DFT results

Q: What does r2SCAN give for a sheet of MnAs2F12 (P-1) (1 layer)?
A: The magnetization M is 0.3 μ_B/atom.

Task: estimate the optB88-vdW result for Ta4NbGe3 (I4/mcm).
Answer: density of states N(E) averaged over approximately EF ± 0.4 eV 0.526 states/eV per atom

Q: What does r2SCAN give for V_Zn^{×} (next to 2 Ta and 10 Zn) in intermetallic TaZn7 (No. 225) (32-site supercell)?
A: The average outward breathing displacement of the defect's nearest neighbours is -0.196 Å and the maximum host-atom displacement is 1.530 Å.

Q: What does r2SCAN+D3(BJ) give for the (001) face of intermetallic Rh4Pd (No. 71) (slab thickness = 20.2 Å)?
A: The E_vac − EF is 4.7 eV.

Q: What does HSE12s give for the (100) face of intermetallic Ti2ZnAl3 (No. 65) (slab thickness = 7.7 Å)?
A: The E_vac − EF is 4.2 eV.

Q: What does r2SCAN+D3(BJ)-ATM give for Y4Cd2MgZnAs4O4 (No. 121)?
A: The hole effective mass (harmonic mean over directions) is 0.409 mₑ, the highest Γ-point phonon frequency of the simulation cell is 553.4 cm^-1 and the energy of mixing ΔE_mix (reference states: Y2CdZnAs2O2 and Y2CdMgAs2O2, both in space group P-4m2) is 2.173 meV atom⁻¹.

Task: estimate the PET-OMat-S (machine-learned potential) result for Cd_Mo in tantalum molybdenum nitride TaMoN (No. 129) (1-in-8 replacement).
Answer: substitution energy E_sub 2.8 eV

Q: What does HSE06 give for V_Se^{×} in Cd6SSe2Te3 (No. 21) (24-atom cell, chemical potentials of the pure elements) (remark: doubtful: it includes the strain energy of another functional's geometry)?
A: The E_f is 2.9 eV.

Q: What does LDA give for the potassium iridium oxide K2IrO4 (No. 12) (remark: doubtful: the smearing may have much effect on the result)?
A: The magnetization M is 0.1 μ_B/atom.

Q: What does PBEsol give for Fe_Si in Cr3Si-type Mo3Si (1-in-8 replacement)?
A: The density of states N(E) averaged over approximately EF ± 0.4 eV is 0.548 states/eV per atom, the spin polarization ratio near the Fermi energy is -11.77 %, the net spin magnetisation per cell is 2.546 μB and the highest spin moment of any atom is 2.185 μB.

Task: estimate the PBEsol result for the (110) face of intermetallic Y3Ag8 (No. 12) (slab thickness = 7.6 Å) (remark: doubtful: the cells may differ in a second way, such as a distortion that only some of them made, so their differences needn't come from the stated change).
Answer: E_vac − EF 3.9 eV

Q: What does r2SCAN give for intermetallic Y3Au7Ga4 (No. 2)?
A: The cell parameter a is 4.349 Å, the cell parameter along the b axis is 8.391 Å and the cell length c is 8.488 Å.